Calculated properties

AM05 gives monoclinic YLuTa2O8 (C2, monoclinic) (remark: doubtful: it includes the strain energy of another functional's geometry) a ΔE_mix vs. C2/c YTaO4 and C2/c LuTaO4 of 0.920 meV per atom.